DFT results

[MACE-MPA-0 (machine-learned potential)] Pt₅NiZn₄ (space group No. 123): volume = 14.3 Å³ per atom
[LAK] ordered HfS₀.₄Se₁.₂Te₀.₄ (space group No. 156), biaxially strained by +1.2% in the (0001) plane: calculated band gap = 0.00 eV
[DFT (LDA)] Cu2CdSiS2Se2 (space group Fmm2) (remark: doubtful: it includes the strain energy of another functional's geometry): energy of formation = -0.48 eV per atom
[PBEsol+DMFT] 1T-NbS2 (space group P-3m1), at 2 GPa: largest lasting moment of a d shell in the paramagnet = 0.152 μB, largest instantaneous moment of a d shell = 1.673 μB, mass enhancement of the quasiparticles = 1.106
[PET-OMAD-S (machine-learned potential)] AgGe2P3 (space group Imm2) (remark: without LO-TO splitting): top optical phonon = 390 cm⁻¹
[vdW-DF2] ZrSn3S7Te (space group P3m1), +1.6% uniaxial strain along [1-100]: density of states within about 0.4 eV of the Fermi level = 0.185 states/eV per atom
[HSE03] ordered Hf₀.₅Zr₀.₅IrCoIn (space group No. 115), (001) in-plane biaxial strain of -2.4%, no out-of-plane cell relaxation: calculated band gap = 0.00 eV
[PET-MAD-S 1.6 (machine-learned potential)] LiAg₂TaSe₄ (space group No. 82): shear modulus (Hill average) = 10.40 GPa, Young's modulus (Hill average) = 28.58 GPa, elastic constant C11 = 51.44 GPa, elastic constant C12 = 33.23 GPa, elastic constant C13 = 31.84 GPa, elastic constant C33 = 44.34 GPa
[PET-OMAD-S (machine-learned potential)] Sn₂Pb₃Se₂Te₃ (space group No. 44): volume = 30.5 Å³ per atom
[HSE03] AgCuAlInTe4 (space group I-4): volume = 30.7 Å³ per atom
[DFT (LDA)] Cd₆Co (space group No. 148) (remark: doubtful): spin polarisation near the Fermi level = -49.99 %
[WC] Cu₆GaSb (space group No. 25), +6.75% [001]/[100] shear strain: density of states within about 0.2 eV of the Fermi level = 0.272 states/eV per atom
[MS0] Nb₄Ga₂BC (space group No. 162): density of states within about 0.4 eV of the Fermi level = 0.358 states/eV per atom
[RPA@r2SCAN] TaB2 (space group R-3m): energy of formation = -0.69 eV per atom [experiment: TaB2 (P6/mmm): formation enthalpy -51.7 kcal/mol (298 K)]
[OFR2] CdSn₂Se₂Te (space group No. 42), at the lattice parameters of GeSn₂Se₂Te: calculated band gap = 0.00 eV
[PET-MAD-S 1.6 (machine-learned potential)] Au₆CdBi (space group No. 25) (remark: without LO-TO splitting): top optical phonon = 125 cm⁻¹